Simulation summary

formula, symmetry, case, method, compression modulus [GPa]
Cd2InSn, P2_1/m, -, MACE-MPA-0 (machine-learned potential), 36
Ta3WB4, P-1, -, MACE-MPA-0 (machine-learned potential), 361
CrB3, R-3m, same cell size and shape as MoB3, r²SCAN, 140
MgCoSn, P4/nmm, -, GGA-PBEsol, 76
KTlZn2As2, P-3m1, -, SevenNet-l3i5 (machine-learned potential), 27
TiBi2FeO6, R3, -, MACE-MPA-0 (machine-learned potential), 93
Cd3Hg3S2Te4, P3m1, -, r²SCAN, 44
SrAuGe3, I4mm, -, GGA-PBEsol, 75